Within vdW-DF2, Nb7Ni in R-3m (on the lattice of Nb7Pt) is found to have a density of states within about 0.4 eV of the Fermi level of 1.040 states/eV per atom. Nb₅B₆ in Cmmm was studied in OFR2, where its density of states within about 0.4 eV of the Fermi level equals 0.287 states/eV per atom. Within r2SCAN meta-GGA, Pd₅CrTe in P4/mmm (pressure: 4 GPa) is found to have a density of states within about 0.4 eV of the Fermi level of 0.677 states/eV per atom and a largest spin moment on one atom of 3.683 μB. Within r2SCAN meta-GGA, WCrN₂ in R3m (two-up, one-down spin sequence) is found to have a density of states within about 0.4 eV of the Fermi level of 0.365 states/eV per atom, a spin polarisation near the Fermi level of -7.17 % and a largest spin moment on one atom of 2.901 μB. Within vdW-DF2, V₄NO in I4₁md is found to have a density of states within about 0.4 eV of the Fermi level of 0.959 states/eV per atom. SnHfSe₂Te₂ in P3m1 was studied in HSE06+D3(BJ) (remark: doubtful: the average over energy may be far from the value at the Fermi level itself, and can even change the other way), where its density of states within about 0.4 eV of the Fermi level equals 0.115 states/eV per atom. Mn₃PdPt₂ in P3m1 (treated as non-magnetic) was studied in HSE06 hybrid DFT, where its density of states within about 0.4 eV of the Fermi level equals 0.707 states/eV per atom and its energy relative to the ferromagnetic start equals 2984 meV per Mn atom. ReTa₄Te₁₀ in Cm ((001) biaxial strain, ε = -1%) was studied in DFT-LDA, where its density of states within about 0.4 eV of the Fermi level equals 0.525 states/eV per atom.